Simulation summary

formula	system	theory	remark	binding energy E<sub>b</sub> of the gallium 2p3/2 level with respect to the vacuum level of the surface without adsorbates (calibrated to one measured line) [eV]
bare GaN (10-10) substrate	surface Ga atom (bonded to 3 N, and to F of the adsorbate; 0.1 Å above the adsorbate-free surface's top heavy atom) beside reacted NF3 (split into N2 (with N from the slab, on Ga) and 3 × F (on Ga)), adsorption density 1.01 nm⁻²	PBEsol ΔSCF on r2SCAN+rVV10 geometries	its lab check passed, but had no case like this; its calibration, in a metal, may not carry over; other products may be lower	1121.24